According to LAK with a full core hole on r2SCAN geometries, an O atom (neighbours In at 2.10 Å (which has 6 O), In at 2.15 Å (5 O), In at 2.19 Å (4 O), In at 2.25 Å (5 O)) in amorphous In-Ga-Zn oxide (In:Ga:Zn = 2:1:1) (defect-free, quenched sample 7, 1 eV broadening, energy scale calibrated to ZnO's measured peak) (remark: such values missed their lab check; a learned potential made the glass) has an E_peak (O K-edge XAS, peak 5 of 5) of 545.2 eV.